According to revTPSS, MgAu₂Ga [No. 225] has an energy of formation of -0.38 eV per atom.
At the vdW-DF2 level, TaW2S6 [Cm] (remark: doubtful: it includes the strain energy of another functional's geometry) shows an energy of formation of -0.89 eV per atom.
According to hybrid DFT (HSE06), SrPt₂As [No. 122] has an energy of formation of -0.84 eV per atom.
According to WC, NbWCu2Rh2 [Imm2] (remark: doubtful: it includes the strain energy of another functional's geometry) has an energy of formation of 0.05 eV per atom.
According to MACE-MPA-0 (machine-learned potential), BaAuAl [No. 62] has an energy of formation of -0.53 eV per atom.
At the rVV10 level, Ta₃PdIr₂ [No. 123] (remark: doubtful: it includes the strain energy of another functional's geometry) shows an energy of formation of -0.45 eV per atom.
According to PET-MAD-S 1.6 (machine-learned potential), chalcopyrite magnesium silicon arsenide [No. 122] has an energy of formation of -0.41 eV per atom.
At the r²SCAN+D3(BJ) level, C24H15F6O8PSe8 [P-1] shows an energy of formation of -0.44 eV per atom.
At the DFT (r2SCAN) level, La₆As₂SbBi₃ [No. 12] shows an energy of formation of -1.51 eV per atom.
According to MACE-MPA-0 (machine-learned potential), CsNbO3 [R3m] has an energy of formation of -2.41 eV per atom.
According to PET-OMat-S (machine-learned potential), Y2NiPdSn [Imm2] has an energy of formation of -0.75 eV per atom.
According to DFT (r2SCAN), Ba₂Ag₂Te₂Se [No. 12] has an energy of formation of -1.28 eV per atom.
At the DFT (PBEsol) level, Cd₂SnS₂Te [No. 139] shows an energy of formation of -0.34 eV per atom.
According to LAK, PbCd₂SnSe₄ [No. 47] (remark: doubtful: it includes the strain energy of another functional's geometry) has an energy of formation of -0.53 eV per atom.
According to SevenNet-0 (machine-learned potential), BaSrZrTiO₆ [No. 99] has an energy of formation of -3.18 eV per atom.
According to AM05, Na₂AgBiS₄ [No. 85] (ordered P-4 structure with 33% unlike-atom pairs) (remark: doubtful: it includes the strain energy of another functional's geometry) has an energy of formation of -0.43 eV per atom.